First-principles data

When ZnSrO₂ (I-42d) is calculated with r²SCAN, the Bader partial charge averaged over Sr sites is 1.56 e, the Bader partial charge averaged over Zn sites is 1.22 e and the Bader partial charge averaged over O sites is -1.39 e.

When Au₂PdTe₄ (Imma) is calculated with r2SCAN+rVV10, the ħω_p (intraband, unscreened) is 2.46 eV, the smallest eigenvalue of the unscreened plasma frequency tensor is 2.24 eV, the lowest plasmon frequency is 15.97 eV, the localised surface plasmon Q factor (−ε1/ε2) for 633 nm light is 0.21, the total solar absorptance of an opaque surface is 44 % and the luminous transmittance of a 10 nm thick film is 31 %.

We ran r²SCAN on Ti6BAs2 (P-62m) and found that its Re εr at 633 nm wavelength is -3.0 and its optical dielectric constant (imaginary part, 633 nm) is 24.

When NaMn5Se8 (Cm) is calculated with r²SCAN, the E_f is -0.82 eV atom⁻¹.